DFT results

| Compound | Symmetry | Method | Remark | E_f [eV per atom] |
|---|---|---|---|---|
| Nb2VSnSe8 | P3m1 | TM | doubtful: it includes the strain energy of another functional's geometry | -0.69 |